DFT results

an extra Pt atom in amorphous Si3N4, charge 0, mean over cells' lowest sites by r²SCAN (remark: not checked against measurements; a learned potential made the glass; the guest binds to a flaw of the glass in some cells; the glass settled further in some cells) → heat of solution relative to bulk Pt 1.35 eV, solution energy (atomic Pt reference) -4.32 eV
ZrB2 [P6/mmm], Bi on Zr's site by optB86b-vdW on r2SCAN geometries (remark: not checked against measurements; may not be converged with the cell's size) → dissolution energy of Bi with elemental bulk Bi and Zr as reference states 8.08 eV